Computed values

Within GGA-PBEsol, Sc3In2N5 [Immm] is found to have a cell volume per atom of 11.7 A^3/atom.
HfRhPt [P63/mmc] was studied in HSE, where its theoretical band gap equals 0.00 eV.
In₆PSb₃As₂ [#5] was studied in AM05 (remark: doubtful: it includes the strain energy of another functional's geometry), where its alloy formation enthalpy from the C222 parent compounds In₆PAs₅ and In₆PSb₅ equals 7.837 meV per atom.
LaTaN₂O [#26] was studied in MACE-MPA-0 (machine-learned potential), where its ΔEf equals -2.09 eV/atom.
V₅Al [#65] was studied in vdW-DF-cx, where its electronic density of states near the Fermi level (within about 0.2 eV) equals 0.994 states/eV per atom.
Y₂Co₂Cu [#71] (constrained to the Y₂Ir₂Cu lattice) was studied in HSEsol, where its magnetic moment per atom equals 0.42 μ_B/atom.
Ga4AsSb3 [I-42m] was studied in r²SCAN, where its theoretical band gap equals 0.50 eV. In experiments on GaAs0.25Sb0.75 (alloy, F-43m), the band gap is 0.68 eV (polycrystal, 300 K, optical).
ScPt5Si [P4/mmm] was studied in rev-vdW-DF2 (remark: doubtful: it includes the strain energy of another functional's geometry), where its ΔEf equals -0.94 eV/atom.